Relaxed structures from a DFT study of one Ne atom in amorphous HfAl2O5

They can include metastable forms, forms that only their symmetry keeps from distorting, and reference structures, such as a clean host or a free molecule. Many lattices were held, and may come from another functional. Learned potentials proposed many of the starting structures, and made any amorphous part.

A cell of the film with one added Ne (28 Al, 14 Hf, 1 Ne and 70 O atoms), relaxed in r2SCAN+rVV10:
113
Lattice="10.7023 0.4296 -0.0878 0.433 10.5513 0.0569 -0.091 0.0595 11.0292" pbc="T T T"
O 6.917 6.747 0.031
O 4.676 10.472 0.139
O 2.015 4.619 0.328
Al 9.411 4.617 0.317
Al 3.626 5.729 0.45
O 0.294 1.122 0.602
O 9.963 6.261 0.661
O 5.613 2.142 0.772
O 7.78 4.106 0.752
O 4.369 7.444 0.803
Al 4.044 1.261 1.248
O 9.803 9.529 1.174
O 2.638 2.292 1.324
Al 6.034 7.651 1.264
O 6.834 9.265 1.307
O 10.759 3.97 1.538
O 1.184 7.026 1.676
O 2.856 9.692 1.764
Al 7.157 2.993 2.041
Al 8.386 9.135 2.147
Al 10.534 2.23 2.192
O 3.659 5.075 2.167
Hf 0.993 8.988 2.27
O 8.778 2.174 2.406
Hf 1.987 3.886 2.418
O 8.402 7.393 2.427
Hf 10.348 6.627 2.686
O 4.138 0.714 2.895
O 5.909 6.899 2.875
O 6.622 4.511 2.976
Al 7.506 6.087 3.234
O 0.103 0.184 3.297
Al 4.933 4.937 3.347
O 6.576 1.872 3.359
Al 3.559 9.797 3.426
O 1.105 2.416 3.584
O 8.442 10.055 3.591
O 9.105 5.33 3.713
O 10.484 8.358 3.745
O 1.176 5.22 3.82
O 2.294 8.458 3.804
Al 8.18 1.32 3.933
Al 5.013 1.682 4.076
O 4.424 3.378 4.204
O 4.8 8.93 4.296
Al 1.034 0.993 4.599
Al 5.56 7.406 4.662
O 4.585 5.917 4.822
Al 9.575 9.468 4.919
O 8.6 2.827 5.009
O 7.247 6.587 4.97
O 2.945 10.662 4.962
O 8.906 0.54 5.425
Al 1.851 8.147 5.426
O 5.151 0.678 5.501
Al 1.261 4.989 5.545
Hf 8.587 4.688 5.575
Al 4.552 9.728 5.935
O 2.489 3.832 6.043
Hf 4.514 4.372 6.214
O 10.678 4.524 6.235
O 8.812 8.497 6.207
O 0.478 9.03 6.154
O 0.373 1.397 6.253
O 1.387 6.613 6.282
O 6.679 4.529 6.42
O 5.855 8.244 6.363
Al 9.006 1.86 6.549
Al 7.527 7.317 6.575
O 3.09 8.659 6.648
Al 1.52 2.676 6.984
O 9.051 6.228 7.051
Al 5.643 1.102 7.167
O 7.311 1.603 7.239
O 5.061 2.778 7.245
O 2.567 1.297 7.436
O 8.774 3.451 7.496
Hf 10.358 7.899 7.457
O 3.916 5.575 7.644
Al 6.905 3.296 7.708
O 5.059 10.217 7.712
Hf 1.585 10.287 7.654
Ne 8.539 10.066 8.082
Hf 2.838 7.064 8.221
O 6.928 7.172 8.225
Al 5.744 8.563 8.258
Hf 10.018 4.766 8.398
O 10.242 0.771 8.508
O 1.206 8.382 8.506
O 1.105 3.241 8.573
O 0.565 5.962 8.783
Al 3.584 0.956 8.894
O 4.258 8.141 9.099
O 5.378 1.326 9.219
O 6.48 3.736 9.337
O 9.509 8.171 9.438
O 2.699 10.388 9.423
O 6.844 9.122 9.612
O 8.465 5.568 9.704
Al 7.871 7.405 9.708
O 3.324 2.472 9.89
O 10.114 3.727 10.133
Al 5.025 3.053 10.165
O 2.52 6.863 10.293
Al 6.747 5.071 10.502
Hf 10.281 10.886 10.516
O 8.02 0.939 10.646
Hf 1.398 2.873 10.621
Hf 0.484 7 10.666
Hf 6.668 10.715 10.741
O 4.893 4.803 10.816
Hf 3.194 8.989 10.886
O 1.086 8.982 11.046

A cell of the film with one added Ne (28 Al, 14 Hf, 1 Ne and 70 O atoms), relaxed in r2SCAN+rVV10:
113
Lattice="10.7023 0.4296 -0.0878 0.433 10.5513 0.0569 -0.091 0.0595 11.0292" pbc="T T T"
O 6.905 6.78 0
O 4.665 10.462 0.071
O 1.982 4.61 0.342
Al 9.395 4.616 0.337
O 0.25 1.063 0.547
Al 3.617 5.728 0.454
O 9.97 6.243 0.699
O 5.614 2.127 0.768
O 7.76 4.116 0.754
O 4.356 7.448 0.806
Al 4.024 1.254 1.206
Al 6.027 7.667 1.247
O 9.792 9.545 1.172
O 6.841 9.278 1.266
O 2.593 2.256 1.365
O 10.766 3.912 1.506
O 1.189 7.019 1.698
O 2.851 9.7 1.742
Al 7.165 2.993 2.056
O 3.652 5.058 2.15
Al 10.522 2.195 2.173
Al 8.378 9.152 2.151
Hf 0.984 8.997 2.254
O 8.775 2.175 2.432
Hf 1.973 3.878 2.423
O 8.422 7.409 2.439
Hf 10.353 6.64 2.722
O 4.167 0.699 2.854
O 5.939 6.933 2.852
O 6.629 4.519 2.976
Al 7.513 6.102 3.242
O 0.12 0.187 3.274
Al 4.934 4.917 3.31
O 6.579 1.886 3.38
Al 3.562 9.806 3.409
O 1.072 2.437 3.601
O 8.432 10.052 3.613
O 9.107 5.32 3.715
O 1.184 5.21 3.848
O 10.487 8.361 3.783
O 2.291 8.478 3.794
Al 8.179 1.33 3.982
Al 5.004 1.673 4.064
O 4.408 3.376 4.192
O 4.793 8.937 4.291
Al 1.036 1 4.587
Al 5.572 7.42 4.646
O 4.61 5.917 4.744
O 2.532 0.144 4.871
O 7.255 6.624 4.968
Al 9.551 9.459 4.956
O 8.602 2.783 5.076
O 8.926 0.533 5.445
Al 1.834 8.144 5.409
O 5.149 0.696 5.511
Hf 8.626 4.635 5.578
Al 1.288 4.99 5.579
Al 4.56 9.746 5.928
O 0.422 1.375 6.248
O 2.534 3.885 6.161
Hf 4.58 4.412 6.17
O 0.472 9.014 6.153
O 10.711 4.499 6.259
O 1.41 6.619 6.3
O 8.781 8.567 6.319
O 6.724 4.513 6.41
O 5.86 8.278 6.356
Al 7.532 7.314 6.585
O 3.062 8.72 6.639
Al 9.031 1.715 6.728
Al 1.528 2.662 6.996
O 9.068 6.231 7.038
Al 5.618 1.107 7.197
O 5.092 2.811 7.239
O 7.31 1.512 7.345
O 4.149 5.892 7.382
O 2.593 1.293 7.459
O 8.774 3.408 7.531
Hf 10.357 7.914 7.486
Hf 1.59 10.288 7.618
Al 6.918 3.265 7.713
O 5.035 10.225 7.725
Hf 2.893 7.116 8.182
O 6.913 7.158 8.226
Al 5.763 8.581 8.229
O 10.059 0.71 8.325
Hf 9.999 4.745 8.41
O 1.231 8.39 8.5
O 1.019 3.107 8.601
O 0.532 5.947 8.804
Ne 2.9 4.621 8.945
Al 3.557 0.924 8.957
O 4.268 8.202 9.109
O 5.355 1.352 9.219
O 6.479 3.743 9.337
O 2.588 10.419 9.449
O 9.525 8.233 9.456
O 6.927 9.18 9.517
O 8.471 5.596 9.712
Al 7.878 7.435 9.687
O 3.308 2.417 9.988
O 10.067 3.722 10.148
Al 5.032 3.041 10.179
O 2.536 6.856 10.275
Hf 10.252 10.807 10.425
Al 6.746 5.09 10.489
O 8.039 0.941 10.639
Hf 1.332 2.82 10.665
Hf 0.5 6.947 10.684
Hf 6.685 10.725 10.701
O 4.887 4.807 10.807
Hf 3.17 8.977 10.877
O 1.068 8.938 11.046

A cell of the film with one added Ne (28 Al, 14 Hf, 1 Ne and 70 O atoms), relaxed in r2SCAN+rVV10:
113
Lattice="10.7023 0.4296 -0.0878 0.433 10.5513 0.0569 -0.091 0.0595 11.0292" pbc="T T T"
O 6.912 6.799 0.008
O 4.685 10.471 0.117
O 2.061 4.62 0.32
Al 9.405 4.655 0.291
Al 3.623 5.755 0.438
O 0.259 1.119 0.522
O 7.771 4.149 0.733
O 9.96 6.293 0.652
O 5.599 2.155 0.757
O 4.364 7.467 0.788
O 9.835 9.391 0.982
Al 4.046 1.252 1.238
O 2.626 2.268 1.316
Al 6.028 7.677 1.264
O 6.851 9.29 1.273
O 10.8 3.989 1.478
O 1.19 7.058 1.655
O 2.854 9.713 1.735
Al 7.19 3.033 2.041
Al 8.444 9.156 2.034
Al 10.568 2.261 2.134
O 3.691 5.08 2.158
Hf 0.984 9.026 2.221
O 8.827 2.291 2.407
Hf 2.015 3.905 2.39
O 8.416 7.439 2.453
Hf 10.361 6.638 2.683
O 4.182 0.681 2.879
O 5.918 6.946 2.882
O 6.642 4.533 2.987
O 0.166 0.243 3.234
O 6.628 1.86 3.341
Al 7.51 6.131 3.255
Al 4.943 4.899 3.352
Al 3.531 9.81 3.408
O 8.794 10.186 3.361
O 1.114 2.476 3.567
O 9.108 5.358 3.728
O 1.197 5.237 3.797
O 10.522 8.32 3.783
O 2.237 8.516 3.77
Al 8.271 1.379 3.911
Al 5.058 1.661 4.061
O 4.453 3.346 4.199
O 4.65 8.862 4.335
Ne 6.96 9.293 4.389
Al 1.059 1.046 4.561
Al 5.506 7.383 4.678
O 4.572 5.877 4.814
O 2.524 0.157 4.886
Al 9.608 9.491 4.888
O 7.213 6.587 4.989
O 8.643 2.803 5.057
O 8.816 0.523 5.429
Al 1.801 8.145 5.381
O 5.17 0.644 5.484
Al 1.263 5.004 5.525
Hf 8.582 4.658 5.579
Al 4.481 9.746 5.927
O 2.489 3.842 6.021
O 0.454 9.052 6.12
O 0.376 1.391 6.21
Hf 4.513 4.354 6.226
O 10.692 4.527 6.235
O 8.768 8.562 6.222
O 1.379 6.626 6.273
O 6.682 4.492 6.423
O 5.793 8.23 6.375
Al 7.513 7.326 6.578
O 3.013 8.705 6.638
Al 9.035 1.742 6.675
Al 1.479 2.707 6.951
O 9.048 6.252 7.028
Al 5.661 1.06 7.159
O 5.084 2.738 7.211
O 2.544 1.333 7.4
O 7.334 1.512 7.357
Hf 10.321 7.948 7.443
O 8.776 3.435 7.516
O 3.89 5.586 7.631
Hf 1.591 10.302 7.589
Al 6.919 3.253 7.717
O 5.005 10.235 7.701
Hf 2.788 7.064 8.212
O 6.89 7.163 8.219
Al 5.712 8.572 8.227
O 10.079 0.762 8.311
Hf 10.009 4.794 8.381
O 1.176 8.429 8.492
O 1.089 3.253 8.558
O 0.538 6.013 8.786
Al 3.558 1.005 8.855
O 4.222 8.161 9.075
O 5.35 1.348 9.215
O 6.472 3.751 9.327
O 9.472 8.263 9.376
O 2.649 10.45 9.397
O 6.876 9.189 9.509
O 8.464 5.615 9.689
Al 7.853 7.456 9.674
O 3.312 2.512 9.866
O 10.101 3.759 10.111
Al 5.014 3.082 10.165
O 2.487 6.889 10.286
Hf 10.271 10.876 10.393
Al 6.741 5.111 10.474
Hf 1.389 2.896 10.608
O 8.043 0.936 10.689
Hf 0.442 7.082 10.663
Hf 6.67 10.745 10.694
O 4.895 4.841 10.796
Hf 3.199 9.014 10.847
O 1.119 9.037 11.005

A cell of the film with one added Ne (28 Al, 14 Hf, 1 Ne and 70 O atoms), relaxed in r2SCAN+rVV10:
113
Lattice="10.7023 0.4296 -0.0878 0.433 10.5513 0.0569 -0.091 0.0595 11.0292" pbc="T T T"
O 6.897 6.722 0.059
O 2.032 4.602 0.328
Al 9.414 4.612 0.321
Al 3.625 5.71 0.433
O 0.206 1.072 0.537
O 5.454 1.976 0.606
O 9.955 6.24 0.719
O 4.343 7.434 0.782
O 7.797 4.095 0.851
Al 3.96 1.149 1.163
O 9.777 9.607 1.181
O 2.576 2.222 1.309
Al 6.005 7.669 1.252
O 6.817 9.273 1.257
Ne 7.523 0.91 1.46
O 10.809 3.928 1.492
O 1.174 7.024 1.695
O 2.876 9.708 1.711
Al 10.626 2.211 2.179
O 3.685 5.077 2.159
Hf 0.983 9.015 2.237
Al 8.363 9.182 2.16
Al 7.427 3.227 2.376
Hf 2.024 3.876 2.402
O 8.439 7.455 2.466
O 8.944 2.33 2.679
Hf 10.366 6.64 2.734
O 4.192 0.686 2.838
O 5.92 6.963 2.882
O 6.656 4.622 3.139
O 0.201 0.196 3.266
Al 7.524 6.206 3.299
O 6.635 1.98 3.418
Al 4.921 4.953 3.374
Al 3.573 9.79 3.397
O 1.168 2.438 3.581
O 8.448 10.09 3.64
O 9.093 5.347 3.74
O 1.192 5.2 3.822
O 10.507 8.365 3.806
O 2.299 8.474 3.77
Al 5.032 1.685 4.046
Al 8.208 1.36 4.091
O 4.417 3.384 4.191
O 4.802 8.941 4.296
Al 1.098 1.02 4.586
Al 5.55 7.427 4.686
O 4.579 5.935 4.831
O 2.997 10.674 4.939
O 7.25 6.657 5.006
Al 9.551 9.47 4.979
O 8.49 2.807 5.193
Al 1.79 8.101 5.367
O 9.004 0.558 5.479
O 5.156 0.688 5.496
Hf 8.568 4.672 5.615
Al 1.24 4.951 5.555
Al 4.518 9.752 5.92
O 2.491 3.827 6.07
O 0.504 1.407 6.228
Hf 4.532 4.392 6.231
O 10.611 4.563 6.231
O 0.45 8.978 6.152
O 1.385 6.585 6.285
O 8.727 8.6 6.337
O 5.802 8.214 6.382
O 6.675 4.577 6.498
Al 7.489 7.325 6.633
O 3.014 8.666 6.613
Al 9.007 1.698 6.82
Al 1.632 2.615 7.025
O 9.02 6.266 7.092
Al 5.588 1.074 7.208
O 5.094 2.787 7.203
O 7.284 1.494 7.348
O 2.643 1.235 7.471
Hf 10.302 7.934 7.494
O 8.748 3.414 7.587
Hf 1.609 10.265 7.563
Al 6.895 3.251 7.731
O 3.895 5.567 7.669
O 5.004 10.165 7.702
O 10.069 0.757 8.232
Hf 2.745 7.02 8.184
Al 5.674 8.527 8.245
O 6.844 7.11 8.258
Hf 10.002 4.758 8.385
O 1.164 8.413 8.518
O 1.075 3.213 8.554
O 0.552 5.976 8.786
Al 3.531 0.854 9.021
O 5.322 1.316 9.137
O 4.149 8.152 9.062
O 6.478 3.686 9.378
O 9.468 8.205 9.462
O 2.46 10.435 9.455
O 6.801 9.104 9.557
Al 7.812 7.408 9.714
O 8.456 5.562 9.751
O 3.262 2.466 9.86
Al 4.971 3.023 10.147
O 10.099 3.733 10.122
O 8.058 0.808 10.229
O 2.485 6.826 10.281
Hf 10.316 10.808 10.333
Al 6.736 5.03 10.539
Hf 1.366 2.854 10.619
Hf 6.671 10.747 10.639
Hf 0.454 6.945 10.691
O 4.884 4.776 10.819
Hf 3.127 8.92 10.822
O 4.484 10.491 10.932
O 1.043 8.91 11.054

A cell of the film with one added Ne (28 Al, 14 Hf, 1 Ne and 70 O atoms), relaxed in r2SCAN+rVV10:
113
Lattice="10.7325 -0.2375 -0.228 -0.2311 10.6139 0.0199 -0.227 0.023 10.953" pbc="T T T"
O 9.322 3.957 -0.131
O 9.442 0.053 -0.007
Hf 3.789 6.578 0.065
Al 9.049 7.234 0.065
Hf 8.849 2.05 0.393
O 10.492 8.465 0.373
O 5.602 9.826 0.434
Al 5.487 3.402 0.521
O 4.46 4.795 0.478
Al 6.217 8.209 0.741
Hf 0.428 5.348 0.763
O 1.96 6.53 0.763
Al 4.642 0.286 1.113
O 0.285 2.494 1.151
O 7.159 3.326 1.199
O 7.904 8.211 1.192
O 2.812 10.042 1.204
O 4.716 2.035 1.357
O 9.525 6.05 1.437
Al 8.086 4.901 1.473
O 4.956 7.339 1.595
Hf 9.485 9.699 1.715
O 8.567 0.991 2.142
O 0.746 0.118 2.365
Al 1.068 1.828 2.567
O 1.092 4.655 2.648
O 7.008 5.938 2.55
O 8.98 3.766 2.728
O 4.878 0.155 2.978
Al 7.937 2.339 3.14
O 2.695 1.584 3.198
Al 5.305 6.595 3.246
Hf 2.383 10.074 3.169
Al 4.494 2.111 3.253
Al 7.881 7.34 3.31
O 9.237 8.508 3.325
O 4.197 3.966 3.421
Al 10.538 3.863 3.581
Al 2.666 4.902 3.553
O 3.466 6.468 3.621
O 6.295 2.501 3.733
O 6.27 8.196 3.665
O 1.325 8.525 3.737
O 0.137 2.376 3.918
Al 5.249 9.549 4.164
O 3.635 9.012 4.498
O 8.447 1.612 4.732
O 8.672 6.624 4.773
Al 2.591 7.562 4.829
Al 10.135 1.162 4.934
Al 5.411 4.025 4.852
O 5.684 5.83 4.905
O 1.086 6.501 4.949
O 1.905 4.111 4.975
Hf -0.242 8.157 5.108
Ne 8.022 9.68 5.101
O 0.07 10.5 5.117
O 4.527 2.205 5.206
O 10.018 4.204 5.236
O 5.796 10.301 5.691
O 7.011 3.783 5.821
Hf 6.672 1.693 5.868
Al 0.743 5.26 6.141
Hf 8.473 5.19 6.182
Hf 2.903 3.009 6.322
O 3.433 6.951 6.397
O 1.486 8.677 6.422
O 4.426 4.351 6.498
Al 5.046 6.197 6.599
O 9.663 8.753 6.582
O -0.149 1.76 6.836
O 10.388 6.191 6.801
O 2.412 1.239 7.079
O 6.16 7.613 7.14
Al 5.693 9.28 7.14
Hf 0.547 10.424 7.156
O 8.112 1.096 7.386
O 1.491 4.32 7.395
O 5.658 2.16 7.57
Al 9.421 2.256 7.705
O 8.932 3.906 7.91
O 4.164 9.155 7.92
O 8.147 6.191 7.985
Hf 2.592 7.961 8.031
Al 5.086 3.793 8.23
O 5.648 5.473 8.223
Hf 9.802 7.579 8.212
O 3.332 3.11 8.559
O 1.978 10.047 8.615
O 6.241 10.125 8.635
O 10.229 9.804 8.727
Al 2.916 1.137 8.828
Al 2.238 4.514 8.937
Al 6.669 6.852 8.891
O 2.984 6.084 9.059
Hf 8.288 10.416 9.129
Al 5.908 1.438 9.158
O 0.905 7.915 9.188
O 9.874 1.827 9.341
Al 8.65 4.971 9.369
O 8.161 8.278 9.411
O 4.394 0.633 9.705
Al 4.696 9.427 9.66
O 5.617 3.128 9.794
O 9.925 6.163 9.885
O 7.373 1.322 10.043
O 5.508 7.726 10.013
O 1.755 1.17 10.207
O 1.156 4.093 10.249
O 3.123 8.555 10.181
Al 0.614 2.424 10.45
O 7.457 5.935 10.456
Hf 1.22 9.525 10.479

A cell of the film with one added Ne (28 Al, 14 Hf, 1 Ne and 70 O atoms), relaxed in r2SCAN+rVV10:
113
Lattice="10.7325 -0.2375 -0.228 -0.2311 10.6139 0.0199 -0.227 0.023 10.953" pbc="T T T"
O 9.357 3.972 -0.158
O 9.459 0.05 -0.012
Al 9.046 7.24 0.049
Hf 3.797 6.564 0.054
Hf 8.879 2.072 0.348
O 10.507 8.466 0.386
O 5.585 9.806 0.446
Al 5.515 3.393 0.522
O 4.467 4.776 0.467
Hf 0.43 5.349 0.749
O 1.971 6.525 0.748
Al 6.22 8.189 0.725
Al 4.622 0.26 1.129
O 0.312 2.526 1.125
O 7.192 3.361 1.208
O 7.907 8.238 1.163
O 2.784 10.036 1.21
O 4.757 2.01 1.359
O 9.534 6.065 1.419
Al 8.102 4.932 1.541
O 4.966 7.312 1.586
Hf 9.497 9.686 1.702
O 8.708 1.117 2.111
O 0.731 0.147 2.37
Al 1.055 1.859 2.557
O 1.102 4.658 2.632
O 7.012 5.967 2.576
O 8.991 3.848 2.799
O 4.806 0.121 3.001
Al 7.98 2.388 3.138
O 2.685 1.61 3.182
Al 4.498 2.095 3.246
Al 5.277 6.558 3.249
Hf 2.34 10.092 3.182
Ne 7.101 10.319 3.348
O 4.214 3.959 3.407
Al 7.812 7.368 3.414
O 9.102 8.617 3.409
Al 2.677 4.885 3.528
O 3.444 6.465 3.614
O 6.317 2.466 3.721
O 6.169 8.124 3.74
O 1.272 8.528 3.718
Al -0.157 4.136 3.844
O 0.146 2.403 3.925
Al 5.184 9.517 4.204
O 3.56 9.028 4.552
O 8.463 1.583 4.723
O 8.674 6.622 4.793
Al 2.543 7.547 4.814
Al 10.151 1.159 4.921
Al 5.415 3.987 4.857
O 5.668 5.786 4.907
O 1.033 6.509 4.933
Hf 10.442 7.958 4.883
O 1.9 4.129 4.959
O 0.112 10.511 5.108
O 4.533 2.193 5.193
O 10.028 4.197 5.277
O 5.882 10.245 5.683
O 7.021 3.752 5.817
Hf 6.7 1.66 5.864
Hf 8.468 5.173 6.191
Al 0.741 5.288 6.156
Hf 2.889 3.007 6.303
O 3.399 6.928 6.383
O 1.427 8.661 6.443
O 4.42 4.324 6.496
Al 5.021 6.171 6.593
O 9.569 8.812 6.555
O -0.141 1.767 6.825
O 10.386 6.212 6.808
O 2.415 1.236 7.065
O 6.142 7.574 7.137
Al 5.721 9.25 7.143
Hf 0.549 10.438 7.154
O 8.122 1.103 7.387
O 1.507 4.328 7.383
O 5.664 2.131 7.561
Al 9.432 2.263 7.696
O 8.935 3.91 7.912
O 4.175 9.143 7.902
O 8.148 6.198 7.975
Hf 2.588 7.961 8.023
Al 5.093 3.761 8.224
O 5.646 5.442 8.215
Hf 9.8 7.602 8.189
O 3.336 3.097 8.55
O 1.989 10.046 8.6
O 6.253 10.108 8.632
O 10.245 9.802 8.719
Al 2.93 1.135 8.815
Al 2.259 4.515 8.924
Al 6.657 6.826 8.88
O 2.998 6.088 9.044
Hf 8.299 10.411 9.123
Al 5.918 1.417 9.153
O 0.905 7.918 9.184
O 9.892 1.827 9.328
Al 8.659 4.991 9.363
O 8.176 8.29 9.401
O 4.401 0.618 9.69
Al 4.695 9.419 9.652
O 5.63 3.107 9.793
O 9.927 6.188 9.87
O 7.377 1.298 10.046
O 5.506 7.718 9.998
O 1.768 1.169 10.191
O 1.17 4.104 10.226
O 3.125 8.551 10.175
Al 0.639 2.434 10.431
O 7.455 5.951 10.434
Hf 1.229 9.524 10.469

A cell of the film with one added Ne (28 Al, 14 Hf, 1 Ne and 70 O atoms), relaxed in r2SCAN+rVV10:
113
Lattice="10.7325 -0.2375 -0.228 -0.2311 10.6139 0.0199 -0.227 0.023 10.953" pbc="T T T"
O 9.319 3.968 -0.116
O 9.448 0.045 -0.004
Hf 3.799 6.586 0.059
Al 9.054 7.236 0.061
Hf 8.846 2.047 0.396
O 4.459 4.79 0.447
O 10.497 8.457 0.393
O 5.627 9.815 0.425
Al 5.502 3.406 0.507
Al 6.238 8.201 0.731
Hf 0.429 5.371 0.763
O 1.97 6.541 0.766
Al 4.663 0.295 1.065
O 0.267 2.466 1.165
O 7.164 3.316 1.206
O 7.923 8.191 1.219
O 2.84 10.032 1.181
O 4.729 2.036 1.338
Al 8.104 4.88 1.495
O 9.526 6.055 1.452
O 4.975 7.332 1.58
Hf 9.491 9.7 1.726
O 8.57 0.982 2.134
O 0.77 0.082 2.373
O 7.021 5.919 2.543
Al 1.065 1.795 2.576
O 1.086 4.612 2.63
O 8.983 3.743 2.749
O 4.904 0.163 2.97
Al 7.933 2.314 3.143
Hf 2.442 10.051 3.137
O 2.706 1.56 3.185
Al 4.51 2.089 3.237
Al 5.329 6.587 3.227
Al 7.923 7.344 3.269
O 4.209 3.917 3.4
O 9.191 8.614 3.406
Al 2.674 4.815 3.505
O 3.465 6.37 3.546
Al 10.547 3.835 3.598
O 6.336 8.171 3.615
O 6.296 2.49 3.739
O 1.349 8.563 3.804
O 0.127 2.341 3.931
Al 5.331 9.515 4.096
O 3.752 8.826 4.277
O 8.409 1.524 4.719
O 8.699 6.608 4.732
Al 2.618 7.477 4.712
Al 5.41 4.013 4.846
Al 10.098 1.121 4.935
O 5.673 5.824 4.894
O 1.073 6.522 4.941
O 1.895 4.1 4.96
O 4.522 2.216 5.218
O 10.016 4.205 5.248
Hf -0.264 8.212 5.161
O 0.073 10.494 5.171
Ne 3.3 0.024 5.627
O 5.898 10.241 5.636
O 7.013 3.77 5.824
Hf 6.655 1.679 5.867
Al 0.728 5.295 6.135
Hf 8.46 5.21 6.166
Hf 2.89 3.054 6.346
O 3.413 6.986 6.356
O 4.42 4.372 6.494
O 1.364 8.703 6.539
O 10.498 1.533 6.602
Al 5.024 6.204 6.588
O 9.508 8.819 6.594
O 10.37 6.237 6.777
O 6.15 7.596 7.133
Al 5.722 9.266 7.117
O 2.255 1.402 7.238
Hf 0.506 10.485 7.216
O 8.053 1.142 7.423
O 1.506 4.383 7.391
O 5.595 2.139 7.562
Al 9.381 2.281 7.716
O 8.93 3.936 7.914
O 4.171 9.18 7.883
O 8.15 6.213 7.977
Hf 2.582 7.989 8.025
Al 5.086 3.799 8.24
O 5.642 5.476 8.219
Hf 9.797 7.609 8.195
O 3.35 3.172 8.61
O 1.993 10.086 8.629
O 6.241 10.117 8.622
O 10.236 9.809 8.759
Al 2.904 1.185 8.903
Al 6.665 6.844 8.882
Al 2.233 4.548 8.951
Al 5.921 1.438 9.146
O 2.98 6.117 9.052
Hf 8.281 10.416 9.136
O 0.902 7.927 9.209
O 9.862 1.837 9.344
Al 8.65 4.987 9.374
O 8.169 8.29 9.427
Al 4.707 9.427 9.641
O 4.403 0.646 9.739
O 5.67 3.134 9.784
O 9.926 6.175 9.884
O 5.514 7.728 10
O 7.358 1.286 10.073
O 3.137 8.561 10.162
O 1.751 1.184 10.27
O 1.138 4.106 10.252
O 7.457 5.948 10.445
Al 0.598 2.435 10.467
Hf 1.223 9.52 10.485

A cell of the film with one added Ne (28 Al, 14 Hf, 1 Ne and 70 O atoms), relaxed in r2SCAN+rVV10:
113
Lattice="10.7325 -0.2375 -0.228 -0.2311 10.6139 0.0199 -0.227 0.023 10.953" pbc="T T T"
O 9.348 3.977 -0.149
O 9.459 0.074 0.002
Hf 3.828 6.598 0.055
Al 9.048 7.258 0.064
Hf 8.85 2.078 0.389
O 10.502 8.483 0.402
O 5.615 9.841 0.438
Al 5.562 3.42 0.509
O 4.609 4.861 0.452
Al 6.227 8.226 0.747
Hf 0.415 5.366 0.76
O 2.007 6.471 0.764
Al 4.671 0.3 1.137
O 0.271 2.511 1.147
Ne 2.746 3.344 1.174
O 7.208 3.364 1.209
O 7.913 8.229 1.219
O 2.823 10.08 1.217
O 4.816 2.044 1.372
O 9.521 6.075 1.442
Al 8.097 4.935 1.562
O 4.956 7.377 1.609
Hf 9.473 9.719 1.727
O 8.572 1.026 2.135
O 0.739 0.135 2.376
Al 1.049 1.843 2.574
O 7.009 5.985 2.581
O 1.057 4.704 2.669
O 8.975 3.803 2.794
O 4.885 0.177 3.002
O 2.689 1.604 3.2
Al 7.947 2.35 3.157
Hf 2.375 10.102 3.183
Al 4.504 2.128 3.264
Al 5.301 6.619 3.257
O 4.178 3.987 3.442
Al 7.858 7.413 3.352
O 9.132 8.673 3.438
Al 10.549 3.882 3.625
Al 2.644 4.941 3.569
O 3.465 6.497 3.636
O 6.304 2.557 3.744
O 6.245 8.212 3.692
O 1.307 8.554 3.749
O 0.114 2.384 3.927
Al 5.25 9.571 4.188
O 3.623 9.055 4.533
O 8.427 1.547 4.726
O 8.694 6.645 4.755
Al 2.579 7.588 4.837
Al 10.121 1.141 4.931
Al 5.425 4.039 4.851
O 5.691 5.843 4.917
O 1.872 4.12 4.965
O 1.08 6.533 4.957
Hf -0.271 8.218 5.133
O 0.12 10.52 5.13
O 4.528 2.195 5.204
O 10.01 4.225 5.275
O 5.917 10.272 5.685
O 7.021 3.789 5.841
Hf 6.672 1.696 5.876
Hf 8.459 5.225 6.186
Al 0.727 5.308 6.154
Hf 2.897 3.034 6.306
O 3.424 6.976 6.404
O 4.423 4.36 6.488
O 1.443 8.696 6.465
Al 5.035 6.208 6.606
O 9.575 8.836 6.573
O -0.176 1.775 6.83
O 10.38 6.254 6.796
O 2.395 1.285 7.098
Al 5.726 9.281 7.147
O 6.155 7.609 7.153
Hf 0.552 10.469 7.175
O 8.084 1.153 7.406
O 1.503 4.356 7.376
O 5.619 2.151 7.563
Al 9.408 2.297 7.695
O 8.945 3.951 7.91
O 4.179 9.178 7.913
O 8.152 6.231 7.985
Hf 2.594 7.993 8.044
Al 5.081 3.796 8.232
O 5.644 5.475 8.222
Hf 9.799 7.632 8.207
O 3.329 3.146 8.575
O 1.992 10.081 8.625
O 6.253 10.14 8.638
O 10.244 9.827 8.737
Al 2.923 1.177 8.842
Al 2.224 4.548 8.925
Al 6.661 6.852 8.897
Hf 8.529 -0.166 9.117
Al 5.921 1.44 9.148
O 2.985 6.111 9.057
O 0.905 7.949 9.204
O 9.85 1.833 9.327
Al 8.662 5.008 9.372
O 8.177 8.32 9.429
O 4.4 0.655 9.708
Al 4.7 9.452 9.663
O 5.653 3.132 9.78
O 9.93 6.207 9.889
O 5.511 7.746 10.017
O 7.362 1.314 10.073
O 1.746 1.211 10.208
O 1.09 4.126 10.187
O 3.128 8.579 10.189
Al 0.583 2.451 10.433
O 7.461 5.974 10.438
Hf 1.224 9.557 10.488
